First-principles data

Task: estimate the HSE06+D3(BJ) result for a neutral Sn-on-Pd antisite defect in PdSnS4 in No. 12 (36-atom cell, from the pure elements) (remark: doubtful: it includes the strain energy of another functional's geometry).
Answer: formation energy -1.08 eV

Task: estimate the DFT-PBEsol result for Ta2Nb2CN in No. 156.
Answer: elastic constant C33 458.5 GPa, elastic constant C44 109.5 GPa, Poisson's ratio (Hill average) 0.291, longitudinal speed of sound in a polycrystal 6.049 km/s, transverse speed of sound in a polycrystal 3.285 km/s and elastic Debye temperature 458.1 K

Q: What does r²SCAN+rVV10 give for a CaZr4Zn5(101) slab in No. 123 (13.2 Å film)?
A: The work function is 3.78 eV.

Task: estimate the DFT-HSE06 result for a Sc3O(10-10) slab in No. 167 (6.4 Å film).
Answer: theoretical band gap 0.00 eV

Task: estimate the r²SCAN+SOC result for MoAlN2 in No. 156.
Answer: density of states within about 0.4 eV of the Fermi level 0.611 states/eV per atom

Task: estimate the DFT-HSE06 result for a ScAu8Ga2(010) slab in No. 2 (9.8 Å film) (remark: doubtful: it includes the strain energy of another functional's geometry).
Answer: surface energy 0.93 J/m²

Q: What does DFT-HSE06 give for MoVSe2Te2 in No. 6?
A: The density of states within about 0.4 eV of the Fermi level is 0.189 states/eV per atom, the spin polarisation near the Fermi level is -47.32 % and the largest spin moment on one atom is 1.530 μB.

Q: What does DFT-HSE06 give for Bi substituting for Ta in Ba3Ta4O12 in Im-3m (1 in 8)?
A: The density of states within about 0.4 eV of the Fermi level is 0.080 states/eV per atom.

Task: estimate the rev-vdW-DF2 result for CuBr2 in C2/m.
Answer: mean spacing of the layers 5.910 Å

Task: estimate the PET-OMat-S (machine-learned potential) result for a neutral Rb interstitial in RbAuC2 in P4/mmm (32-atom cell, from the pure elements).
Answer: formation energy -0.67 eV

Q: What does MACE-MPA-0 (machine-learned potential) give for Au2GaSn2 in No. 36?
A: The volume is 25.2 Å³ per atom.

Task: estimate the PBEsol+DMFT result for V3Co2Ga2 in No. 166.
Answer: largest lasting moment of a d shell in the paramagnet 0.453 μB and largest instantaneous moment of a d shell 1.889 μB